Calculated properties

1. K2LiTe2 (potassium lithium telluride) (C2/m, no. 12): r2SCAN+rVV10 atomic volume 34.3 Å^3/atom
2. CeNi4Si (Cmmm): r2SCAN atomic volume 13.5 Å^3/atom